Simulation summary

* CrLa6Ge2Se14 in P1: r²SCAN+rVV10 elastic constant C24 0.5 GPa, elastic constant C25 -1.7 GPa, elastic constant C26 -1.1 GPa, elastic constant C34 -0.8 GPa, elastic constant C35 1.0 GPa, elastic constant C36 1.0 GPa
* PtSn4-type Sn4Ir: DFT-r2SCAN resistivity × MFP, worst axis 24.2 ×10⁻¹⁶ Ω m²
* Sn3Ta2Ti4C3 in C2/c: DFT-r2SCAN electronic DOS at the Fermi energy 0.49 per eV per atom
* K3Li2AlF9 in P-3m1: DFT-r2SCAN average atomic basin volume of potassium from Bader analysis 16.5 Å3, average atomic basin volume of lithium from Bader analysis 3.0 Å3, average atomic basin volume of aluminum from Bader analysis 3.0 Å3, average atomic basin volume of fluorine from Bader analysis 13.6 Å3
* HgNa2Cs3F9 in P-3m1: DFT-r2SCAN average atomic basin volume of cesium from Bader analysis 32.7 Å3, average atomic basin volume of sodium from Bader analysis 8.2 Å3, average atomic basin volume of mercury from Bader analysis 14.1 Å3, average atomic basin volume of fluorine from Bader analysis 16.0 Å3
* Y4RhGa in C2/c: DFT-r2SCAN elastic constant C46 -1.2 GPa
* Cu2Pt4Mg2B in I4/mmm: DFT-r2SCAN calculated electronic band gap Eg with SOC included 0.00 eV
* FeY6Se2 in P-62m: DFT-r2SCAN site-projected magnetic moment of Fe 2.52 Bohr magnetons
* MgSi16O32 in P2/m: r²SCAN shifted to the HSE06 gap refractive index extrapolated to infinite wavelength 1.51, optical dielectric constant 2.28, real part of the complex refractive index at 589 nm 1.56, Δn (long-wavelength limit) 0.012, birefringence at 589 nm 0.019, V-number 11
* PdIrSr2N in P4/mmm: DFT-r2SCAN Sr 4d partial density of states at the Fermi level per eV per Sr atom 0.22, Ir 5d partial density of states at the Fermi level per eV per Ir atom 0.45, Pd 4d partial density of states at the Fermi level per eV per Pd atom 0.14, N 2p partial density of states at the Fermi level per eV per N atom 0.20
* Ti3Nb2Zn3 in Immm: DFT-r2SCAN B0 127 GPa
* AuAgPd4 in Cmmm: DFT-r2SCAN intraband plasma frequency 5.15 eV, rms band velocity at the Fermi level 4.04 ×10⁵ m/s, figure of merit ρ0λ 9.54 ×10⁻¹⁶ Ω m², lowest plasma frequency ωp 4.78 eV, maximum plasma frequency 5.34 eV, product of resistivity and electron mean free path along the most favourable axis 8.53 ×10⁻¹⁶ Ω m²